crystal & symmetry & case & method & remark & result \\
\hline
bismuthinite (bismuth sulfide) & - & interstitial sulfur & the study of a defect in DD-RSH-CAM (with r²SCAN+rVV10's lattice and size correction) & - & defect's donor level by DD-RSH-CAM, below the conduction-band bottom 1.10 eV; defect's acceptor level by DD-RSH-CAM, above the valence-band top 1.69 eV; defect's deepest level by DD-RSH-CAM, from the nearer band edge 0.92 eV \\
GeO₄Si & P3₁21 & aluminum incorporated on the germanium sublattice & the study of a defect in DD-RSH-CAM (with r²SCAN's lattice and size correction) & - & defect's donor level by DD-RSH-CAM, below the conduction-band bottom 7.54 eV; defect's acceptor level by DD-RSH-CAM, above the valence-band top 3.54 eV; defect's deepest level by DD-RSH-CAM, from the nearer band edge 3.54 eV \\
monoclinic hafnium oxide & - & vanadium incorporated on the hafnium sublattice & the study of a defect in DD-RSH-CAM (with r²SCAN's lattice and size correction) & - & defect's donor level by DD-RSH-CAM, below the conduction-band bottom 5.42 eV; defect's acceptor level by DD-RSH-CAM, above the valence-band top 2.59 eV; defect's deepest level by DD-RSH-CAM, from the nearer band edge 2.59 eV \\
BrClSn & Pnma & interstitial palladium & the study of a defect in DD-RSH-CAM (with r²SCAN+rVV10's lattice and size correction) & - & defect's donor level by DD-RSH-CAM, below the conduction-band bottom 1.97 eV; defect's acceptor level by DD-RSH-CAM, above the valence-band top 2.97 eV; defect's deepest level by DD-RSH-CAM, from the nearer band edge 1.96 eV \\
BaTi5O11 & P21/c & Rb on Ba's site & the study of a defect in DD-RSH-CAM (with r²SCAN's lattice and size correction) & - & defect's donor level by DD-RSH-CAM, below the conduction-band bottom 3.44 eV; defect's acceptor level by DD-RSH-CAM, above the valence-band top 2.09 eV; defect's deepest level by DD-RSH-CAM, from the nearer band edge 2.09 eV \\
wurtzite ZnO & P63mc & interstitial P & the study of a defect in DD-RSH-CAM (with r²SCAN's lattice and size correction) & - & defect's donor level by DD-RSH-CAM, below the conduction-band bottom 0.14 eV; defect's acceptor level by DD-RSH-CAM, above the valence-band top 3.79 eV; defect's deepest level by DD-RSH-CAM, from the nearer band edge 1.60 eV \\
beta-CdP2 & P43212 & interstitial Co & the study of a defect in DD-RSH-CAM (with r²SCAN's lattice and size correction) & - & defect's donor level by DD-RSH-CAM, below the conduction-band bottom 0.34 eV; defect's deepest level by DD-RSH-CAM, from the nearer band edge 0.34 eV \\
AsMgPSi & I2₁2₁2₁ & interstitial copper & a hydrogen-like model (on r²SCAN's band mass) & a hydrogen-like estimate & defect's donor level by DD-RSH-CAM, below the conduction-band bottom 0.04 eV; defect's deepest level by DD-RSH-CAM, from the nearer band edge 0.04 eV \\
GaGeO₃ & P3̄1m & zinc incorporated on the gallium sublattice & the study of a defect in DD-RSH-CAM (with r²SCAN's lattice and size correction) & - & defect's donor level by DD-RSH-CAM, below the conduction-band bottom 4.07 eV; defect's acceptor level by DD-RSH-CAM, above the valence-band top 1.36 eV; defect's deepest level by DD-RSH-CAM, from the nearer band edge 1.36 eV \\
CsDy5S8 & C2/m & interstitial Te & the study of a defect in DD-RSH-CAM (with r²SCAN+rVV10's lattice and size correction) & 4f levels left out & defect's donor level by DD-RSH-CAM, below the conduction-band bottom 1.89 eV; defect's acceptor level by DD-RSH-CAM, above the valence-band top 3.18 eV; defect's deepest level by DD-RSH-CAM, from the nearer band edge 1.75 eV \\
OSi₂Sr₆ & P2₁/c & interstitial hydrogen & the study of a defect in DD-RSH-CAM (with r²SCAN's lattice and size correction) & - & defect's donor level by DD-RSH-CAM, below the conduction-band bottom 0.10 eV; defect's acceptor level by DD-RSH-CAM, above the valence-band top 0.40 eV; defect's deepest level by DD-RSH-CAM, from the nearer band edge 0.10 eV; formation energy of interstitial H⁺ at the valence-band top, from H2 gas, by DD-RSH-CAM -0.38 eV \\
6H-silicon carbide & P6₃mc & boron incorporated on the carbon sublattice & the study of a defect in DD-RSH-CAM (in r²SCAN's lattice) & - & defect's donor level by DD-RSH-CAM, below the conduction-band bottom 2.74 eV; defect's acceptor level by DD-RSH-CAM, above the valence-band top 1.14 eV; defect's deepest level by DD-RSH-CAM, from the nearer band edge 1.14 eV \\